Simulation summary

According to r2SCAN+rVV10, a NaCl(100) (Fm-3m)/Ba3V2O8(01-12) (R-3m) stack has a work of separation of 0.463 J/m^2, a minimum interfacial distance of 2.30 Å and an interface dipole of 0.698 eV.